| Compound | Symmetry | Functional | Photon energy at which the direct absorption coefficient reaches 1 μm⁻¹ [eV] | Calculated absorption threshold measured from the band-gap energy [eV] | Photon energy at which the direct absorption coefficient reaches 10 μm⁻¹ [eV] | Absorption coefficient at 589 nm from direct transitions [per μm] | Limiting efficiency of a 0.5-micrometre-thick solar cell based on the direct absorption spectrum [%] |
|---|---|---|---|---|---|---|---|
| triclinic C22H18CoN2O10 | P-1, No. 2 | r2SCAN+rVV10 shifted to the HSE06 gap | 3.06 | 0.01 | 3.10 | 0.00 | 3.7 |